Calculations on reidite (ZrSiO4) (space group #88) ((001) plane strained biaxially by +2.4%) with LDA yield an E(ε) − E(0) of 17.15 meV/atom and an average in-plane stress (σxx + σyy)/2 (tensile > 0) of 11.58 GPa.